Simulation summary

Calculations on In2Ga3P4As (space group Cm) with MS-PBEl yield a hole mass (harmonic mean over directions) of 0.190 m_e. Calculations on a sheet of WO2Cl2 (space group Cc) (2 layers) with r2SCAN+rVV10 yield a mean distance to the nearest neighbour of 1.973 Å, a height between the outermost atoms of 11.53 Å and a mean spacing of the layers of 6.998 Å. Calculations on Hf6C5O (space group C2/m, no. 12) with DFT (r2SCAN) yield a lattice constant a of 5.671 Å, a lattice constant b of 9.815 Å and a lattice constant c of 5.667 Å. With DFT (r2SCAN), we obtain for WGe2(0 0 1) (space group Pnma, no. 62) (12.8 Å thin film) a work function of 4.07 eV.